Simulation summary

SiH4 adsorbed on Si-terminated CoSi2(111) precovered with 5.4 Co per nm², 1.12 nm² cell; rev-vdW-DF2 (remark: an adsorbed state may be short-lived; it may split as it lands); shortest bond from adsorbate Si to surface Co 2.34 Å; shortest bond from adsorbate Si to surface Si 2.89 Å; shortest bond from adsorbate H to surface Co 1.54 Å; longest Si-H bond length within the adsorbate 1.85 Å
SiH2I2 adsorbed on Co/Si-terminated CoSi(100) precovered with 3.4 CO per nm², 1.17 nm² cell; rev-vdW-DF2 (remark: an adsorbed state may be short-lived); shortest bond from adsorbate Si to surface Co 2.22 Å; shortest bond from adsorbate H to surface Co 1.53 Å; shortest bond from adsorbate I to surface Co 2.57 Å; longest I-Si bond length within the adsorbate 2.71 Å; longest Si-H bond length within the adsorbate 1.87 Å